Calculated properties

ZrGe2 (zirconium germanide) (Cmcm), (001) slab
functional: r2SCAN meta-GGA
work function: 4.25 eV

Y2Pd6B (R-3m), (0001) surface
functional: r2SCAN meta-GGA
work function: 4.30 eV

Sr-Mg-Pd compound SrMgPd (Pnma), (210) slab
functional: r2SCAN meta-GGA
work function: 2.97 eV

Ba-La-Pt compound BaLaPt4 (F-43m), (100) slab
functional: r2SCAN meta-GGA
work function: 2.51 eV

Fe2Al2Ge (iron aluminum germanide) (C2/m), (100) slab
functional: r2SCAN meta-GGA
work function: 4.58 eV

Zr4TiGe3 (I4/mcm), (321) surface
functional: r2SCAN meta-GGA
work function: 3.84 eV

Zr3NiN (zirconium nickel nitride) (Cmcm), (130) slab, nonmagnetic calculation
functional: r2SCAN meta-GGA
work function: 3.70 eV

Li-Ru-Ga-Al compound Li2Ru4Ga2Al3 (I4/mmm), (001) slab
functional: r²SCAN+rVV10
work function: 3.60 eV

Fe-Pd-Pt-Al compound Fe2Pd2PtAl (P2/m), (20-1) slab
functional: r2SCAN meta-GGA
work function: 4.79 eV

Ni3Ru2Al6 (Immm), (001) surface, no spin
functional: r2SCAN meta-GGA
work function: 4.73 eV

MgZr2TiN4 (R-3m), (01-18) surface
functional: r2SCAN meta-GGA
work function: 2.38 eV

BaNi2Ge2 (barium nickel germanide) (I4/mmm), (105) slab, nonmagnetic calculation
functional: r²SCAN+rVV10
work function: 2.95 eV

Ni-In-Al compound Ni2In2Al (P-3m1), (11-20) slab, nonmagnetic calculation
functional: DFT (PBEsol)
work function: 4.53 eV

K-Ag compound K2Ag (P6_3/mmc), (0001) slab
functional: r²SCAN+rVV10
work function: 2.49 eV

Sc4InGa (P-6m2), (11-24) surface
functional: r2SCAN meta-GGA
work function: 3.71 eV

Ta-Pd compound TaPd2 (I4/mmm), (103) slab
functional: r2SCAN meta-GGA
work function: 4.74 eV

Ca-Pd-Al compound CaPd4Al (Cmmm), (221) slab
functional: r2SCAN meta-GGA
work function: 3.84 eV

SrCoAl4 (Pmma), (001) surface, no spin
functional: r2SCAN meta-GGA
work function: 2.40 eV

RuAl3Ge2 (ruthenium aluminum germanide) (Pbcn), (010) slab
functional: r2SCAN meta-GGA
work function: 4.59 eV

B2 NiSi (Pm-3m), (110) slab, nonmagnetic calculation
functional: r2SCAN meta-GGA
work function: 4.74 eV
experiment: NiSi (Pnma): work function 4.84 eV

Fe-Ga compound Fe8Ga (I4/mmm), (301) slab
functional: r2SCAN meta-GGA
work function: 4.78 eV

LaNiC2 (lanthanum nickel carbide) (Amm2), (100) slab, nonmagnetic calculation
functional: r2SCAN meta-GGA
work function: 2.47 eV

RhIrP (Fm-3m), (331) surface
functional: r2SCAN meta-GGA
work function: 4.86 eV

ScPd2Sb (Fm-3m), (110) surface
functional: r2SCAN meta-GGA
work function: 4.09 eV

Ti-Fe-Co-Ni compound TiFe2Co2Ni (P4/nmm), (101) slab
functional: r2SCAN meta-GGA
work function: 4.04 eV

NaCaPt6Ag2B2 (P6/mmm), (0001) slab
functional: r2SCAN meta-GGA
work function: 3.64 eV

NiPd3Si4 (nickel palladium silicide) (Pmc2_1), (120) slab, nonmagnetic calculation
functional: r2SCAN meta-GGA
work function: 4.79 eV

Sm-Os-Be compound Sm6Os5Be7 (P6_3/mcm), (11-20) slab
functional: r2SCAN meta-GGA
work function: 2.54 eV

Y-Pt-Cu compound YPt8Cu4 (I4/mmm), (110) slab
functional: r2SCAN meta-GGA
work function: 5.10 eV

RuIrSiP (P2_1/c), (001) slab
functional: r2SCAN meta-GGA
work function: 4.91 eV

CaIr2Si2 (P4/nmm), (101) surface
functional: r2SCAN meta-GGA
work function: 3.46 eV

BaNiAl4Si2 (barium nickel aluminum silicide) (R-3m), (0001) slab, nonmagnetic calculation
functional: r2SCAN meta-GGA
work function: 1.75 eV